Computed values

PBE+D3 predicts that a free-standing 2D crystal of As$_2$O$_3$ (remark: doubtful: it includes the strain energy of another functional's geometry) has an E$_f$ of -1.10 eV atom⁻¹. SCAN predicts that rhombohedral AgCu$_2$Al [#160] (remark: doubtful: it includes the strain energy of another functional's geometry) has an E$_f$ of -0.13 eV atom⁻¹.